Formula	Space group	Case	Theory	Result
Zn₂AuLa₈	C2/m	(110)-oriented surface, 10.0 Å film	PBEsol	density of states within about 0.2 eV of the Fermi level 1.340 states/eV per atom
HgTi₂Br₄	C2/m	-	PBEsol	shortest distance between two atoms 2.544 Å